Simulation summary

| compound | space group | system | method | result |
|---|---|---|---|---|
| Bi4Se3S3 | Pmc21 | - | AMSET without the carriers' screening of phonons (r2SCAN's bands fitted to HSE06's, with spin-orbit coupling) | ratio of POP to total scattering rate for electrons in the pristine crystal at T = 300 K 97 %; AMSET n-type PF_best/PF_worst at 300 K and the optimal doping for the best axis 2.7; AMSET power factor at 300 K and optimal electron doping along the most favourable axis 6.5 μW/(cm K²); electrical conductivity σ calculated with AMSET for 10¹⁹ cm⁻³ electron doping at 300 K 34 S/cm; electron mobility at n = 10¹⁹ cm⁻³ and 300 K (AMSET) 21 cm²/(V s) |
| thallium indium selenide (Tl3InSe4) | I-42m | - | r2SCAN+rVV10 | compression modulus 31 GPa |
| hafnium tin selenide (HfSnSe3) | Pnma | temperature: 600, bands: hse06, carriers: electrons, doping: 19 | strained cells' levels (r2SCAN, without spin-orbit coupling) | deformation potential Ξ of the conduction band 1.2 eV |
| CaHfTeO6 | P312 | temperature: 300 | r2SCAN | r2SCAN Boltzmann-transport lattice thermal conductivity κ_l along the best-conducting direction at 300 K 7.26 W/m-K; r2SCAN-BTE orientationally averaged lattice thermal conductivity at 300 K in the isotopically pure limit 6.02 W/m-K; 4ph scattering rate Γ_4ph normalised by the total rate for heat-carrying modes at 300 K (BTE with r2SCAN force constants) 4.4 %; Λ at κ_cum/κ_L = 0.5 (r2SCAN phonon BTE, 300 K) 31.5 nm; lattice thermal conductivity κ_a at 300 K from r2SCAN BTE calculations 7.26 W/m-K; phonon thermal conductivity along b at 300 K from r²SCAN Boltzmann transport calculations 7.26 W/m-K |
| CoSn6IrF6 | R-3 | - | r2SCAN+rVV10 | density 7.14 g/cc; energy relative to competing phases 10 meV atom⁻¹; cohesive energy per atom 4.36 eV atom⁻¹ |
| Y5Si3O12N | P21/m | - | r2SCAN | volume 12.3 Å³/atom |
| intermetallic Ba6PdPt2 | P-3m1 | - | r2SCAN+rVV10 | a-axis plasma energy ħω_p 2.47 eV; plasma frequency ω_p along b 2.47 eV; plasma frequency along the c axis 2.15 eV; largest principal plasma frequency 2.47 eV |
| gallium aluminum arsenide (GaAl4As5) | I-4 | temperature: 300 | r2SCAN | lattice contribution to the c-axis thermal conductivity at 300 K from Boltzmann transport theory at the r2SCAN level 44.72 W/m-K |
| Tl2AgAl3Si3O12 | Cc | - | r2SCAN | compression modulus 28 GPa |
| gold gallium oxide (AuGaO2) | P63/mmc | - | HSE06 | computed E_g (direct) 2.69 eV |
| (SF3)(BF4) | P23 | non-spin-polarized | r2SCAN+rVV10 | density 2.23 g/cc; cohesive energy per atom 4.10 eV atom⁻¹ |
| Ba2SiAs4 | I-42d | temperature: 300 | Boltzmann equation in r2SCAN | Tr(κ_L)/3 at 300 K from DFT (r2SCAN) and the Boltzmann transport equation 1.22 W/m-K; lowest directional κ_L at 300 K (r2SCAN, phonon BTE) 1.11 W/m-K; max/min LTC anisotropy at 300 K (DFT-r2SCAN + BTE) 1.15; average phonon linewidth-to-frequency ratio at 300 K from the Boltzmann transport equation with r2SCAN 2.28 %; proportion of κ_L due to wave-like phonon tunnelling at 300 K (Boltzmann equation, r2SCAN) 12.03 % |